{"compound": "amorphous HfO2 with 6.7 OH per nm²", "system": "reaction O-H* + Hf(NMe2)4 → O-Hf(NMe2)3* + HNMe2 (Hf(NMe2)4 = tetrakis(dimethylamido)hafnium) at a full inhibitor layer of (3-aminopropyl)triethoxysilane (bound by APTES + H* → SiC7H18NO2* + C2H6O; 1.7 per nm²), 1.19 nm² cell, gas at 10 Pa", "method": "transition-state theory on rev-vdW-DF2//r²SCAN+rVV10", "remark": "not checked against measurements; from a constrained structure, not a true saddle; one patch of a glass that a learned potential made; the true top may be higher; with estimated vibrations", "log10 of the first-order rate constant for reaction of the adsorbed species, in s⁻¹, at 250 °C": -6.7}
{"compound": "amorphous SiO2 with 4.1 OH/nm²", "system": "reaction O-[C3H9Si]* + Cu(dmap)2 → O-Cu(dmap)* + [C3H9Si]dmap (Cu(dmap)2 = bis(1-dimethylamino-2-propoxo)copper) at a full inhibitor layer of (dimethylamino)trimethylsilane (bound by SiMe3(NMe2) + H* → SiC3H9* + C2H7N; 2.8 per nm²), less one molecule per cell,, 1.45 nm² cell, gas at 10 Pa", "method": "transition-state theory on ωB97M-V//r²SCAN+rVV10", "remark": "not checked against measurements; an unconfirmed saddle; one patch of a glass that a learned potential made; the slab has a lower form; with estimated vibrations", "log10 of the first-order rate constant for reaction of the adsorbed species, in s⁻¹, at 250 °C": -6.6}